1. Ca2Pd3Sb (#166): HSE06 calculated E_gap 0.0 eV
2. Cu3Sc3SeS5 (#157): rev-vdW-DF2 calculated E_gap 0.3 eV
3. ScGa2 (#191): BEEF-vdW calculated E_gap 0.0 eV
4. Ta3Mn2 (#166): PET-OMat-S (machine-learned potential) B_0 215 GPa
5. CsBe4P3 (#123): r2SCAN (remark: without LO-TO splitting) highest-frequency Γ mode without LO–TO splitting 617 cm⁻¹
6. TaRhRu2 (#119), on the lattice of TaRhCu2: PBEsol phonon resistivity ρ_ph perpendicular to c at T = 300 K 12.82 μΩ·cm, ρ_ph(300 K) along c 12.01 μΩ·cm, electronic mean free path at T = 300 K 6.047 nm
7. CuSc2InN (#123): N12 volume 16 Å3/atom
8. Na3SeO4F (P-43m): B3PW91 calculated E_g (direct) 6.695 eV
9. KNa4CuO2Se (#123): r2SCAN (remark: without LO-TO splitting) highest-frequency Γ mode without LO–TO splitting 661 cm⁻¹
10. Nb5Ge (Cmmm): r2SCAN electron-phonon coupling constant λ 0.569, electronic mean free path at T = 300 K 3.340 nm
11. BiVO4 (#88), on the lattice of YVO4: HSEsol wavenumber of the lowest-lying optical phonon at the Brillouin zone centre (negative if imaginary) 96.66 cm⁻¹
12. LaInS2 (#166): r2SCAN+rVV10 (remark: doubtful: it includes the strain energy of another functional's geometry) formation energy per atom -1.7 eV per atom
13. LaScIn2N4 (Cmmm): r2SCAN+D3(BJ)-ATM+SOC electronic DOS in a window of about ±0.2 eV centered on the Fermi energy 0.055 states/eV per atom
14. ordered Ga0.2Al0.8N (#44): SCAN (remark: doubtful) CBM effective mass 0.38 m0
15. Cu4SiGeS4Te2 (Cm): PBEsol VRH shear modulus G 33.03 GPa, Hill-averaged Young's modulus 86.74 GPa, max. Γ phonon freq. (computed cell) 498.9 cm⁻¹, ΔH_mix relative to Cu2GeS2Te (Imm2) and Cu2SiS2Te (Imm2) 0.942 meV/atom, isotropic Poisson ratio (VRH) 0.313, polycrystalline longitudinal sound velocity 4.870 km s⁻¹
16. ordered Ba0.25Sr0.75ClBr (#107): DD-r2SCANH calculated E_g (direct) 7.052 eV
17. ordered MgSiP0.5As1.5 (#5): HSE06 volume 23 Å3/atom
18. cubic AlAs, -0.75% biaxial strain in the (110) plane: GFN1-xTB (tight binding) ΔE vs. the undeformed cell 0.888 meV/atom, mean in-plane stress (negative in compression) -0.888 GPa
19. Ca2Mn3As2O2 (#119): HISS net magnetic moment μ 0.6 μB/atom
20. La2Hf2O7 (#12): LDA+U CBM effective mass 0.51 m0
21. Hf2WGa3 (#166), on the lattice of Hf2WAl3: HSE06 wavenumber of the lowest-lying optical phonon at the Brillouin zone centre (negative if imaginary) 73.18 cm⁻¹
22. TiNbWAl (#99), at 7.5 GPa: HSE06 calculated E_gap 0.0 eV
23. ordered Ga0.6Al0.4As0.6P0.4 (#8), +0.75% shear strain between [001] and [010]: HSE06 calculated E_gap 2.1 eV
24. PtTe2 (Pa-3): r2SCAN (remark: doubtful: the k-mesh, or the interpolation on it, may be too coarse) mean coefficient of linear thermal expansion at T = 300 K 12.27 ppm/°C, thermodynamic Grüneisen parameter γ_th at 300 K 2.172 [measured: PtTe2 (Cd(OH)2 type, P-3m1): linear thermal expansion coefficient = 27 10⁻⁶/K (powder, along c, 293 to 864 K, high-temperature X-ray diffraction)]